ReCrRh₆As₈ [Cm] by HSE (remark: doubtful: it includes the strain energy of another functional's geometry) → energy of mixing from Rh3ReAs4 and Rh3CrAs4 in the Pm structure -12.79 meV/atom